formula & symmetry & theory & remark & excess enthalpy over a mechanical mixture of P4/mmm Hf$_{2}$RuZn and P4/mmm Nb$_{2}$RuZn [meV per atom] \\
\hline
HfNb3Ru2Zn2 & I4mm & DFT (LDA) & doubtful: it includes the strain energy of another functional's geometry & 37.61 \\